Calculated properties

Within r2SCAN+rVV10, Mo2TaC2 (No. 166) is found to have an energy of formation of -0.3 eV/atom. RbCdBiBr6 (P312) was studied in WC (remark: doubtful: it relaxed to a cell whose proportions differ from the given one's by over 8%), where its energy of formation equals -1.3 eV/atom.